DFT results

According to rev-vdW-DF2, H₂O adsorbed on Mo(321) already carrying 7.2 Br adatoms per square nanometre (surface cell area 1.11 nm²) has a shortest O–Mo bond length between adsorbate and surface of 2.31 angstrom and a length of the longest O-H bond within the adsorbed species of 0.99 angstrom.